DFT results

## NaBI4 (Cmcm)
r2SCAN+rVV10 results
density: 4.07 g/cm³
energy above competing phases: 79 meV/atom
cohesive energy: 2.68 eV/atom

## strontium lanthanum oxide (SrLaO2) (P4/nmm)
r2SCAN meta-GGA results
density: 6.28 g/cm³
energy above competing phases: 44 meV/atom
cohesive energy: 5.85 eV/atom
states at Fermi level: 0.19 per eV per atom

## Li-Au-Al compound Li2AuAl3 (P3m1)
DFT (PBEsol) results
density: 5.18 g/cm³
states at Fermi level: 0.29 per eV per atom

## Zr2Pb2AsS2 (P-3m1)
r2SCAN+rVV10 results
density: 6.98 g/cm³
energy above competing phases: 90 meV/atom
cohesive energy: 5.00 eV/atom
states at Fermi level: 0.42 per eV per atom

## zinc beryllium telluride (ZnBeTe2) (I-42d)
r2SCAN+rVV10 results
density: 5.45 g/cm³
energy above competing phases: 6 meV/atom
cohesive energy: 3.14 eV/atom

## barium strontium beryllium phosphide (BaSrBe4P4) (P4/mmm)
r2SCAN meta-GGA results
density: 3.66 g/cm³
energy above competing phases: 2 meV/atom
cohesive energy: 4.10 eV/atom

## BrF3 (Cmc21)
r2SCAN+rVV10 results
density: 3.81 g/cm³
energy above competing phases: -32 meV/atom
cohesive energy: 1.99 eV/atom

## Cs-Au-Bi compound CsAu2Bi2 (I4/mmm)
DFT (PBE) results
density: 9.65 g/cm³
energy above competing phases: 25 meV/atom
cohesive energy: 2.55 eV/atom
states at Fermi level: 0.44 per eV per atom

## In3CuP2S2 (P-4m2)
r2SCAN meta-GGA results
density: 4.72 g/cm³
energy above competing phases: 14 meV/atom

## NaGe6As6 (C2/m)
r2SCAN meta-GGA results
density: 4.81 g/cm³
energy above competing phases: 40 meV/atom
cohesive energy: 3.30 eV/atom
states at Fermi level: 0.32 per eV per atom

## sodium mercury oxide (Na2HgO2) (I4/mmm)
r2SCAN meta-GGA results
density: 6.06 g/cm³
cohesive energy: 2.87 eV/atom

## silver tantalum sulfide (AgTa4S8) (Pm)
r2SCAN+rVV10 results
density: 7.11 g/cm³
energy above competing phases: 7 meV/atom
cohesive energy: 5.83 eV/atom
states at Fermi level: 0.37 per eV per atom